Simulation summary

* intermetallic PdIn<sub>2</sub> in R3m, rhombohedral, constrained to the AuIn<sub>2</sub> lattice: GGA-PBE DOS near E<sub>F</sub> (about ±0.2 eV) 0.482 states/eV per atom, average band velocity magnitude at E<sub>F</sub> 7.735 10⁵ m/s
* LiGeTaO<sub>5</sub> in C2/c, monoclinic: GLLB-SC (remark: doubtful) average electron effective mass 0.84 m0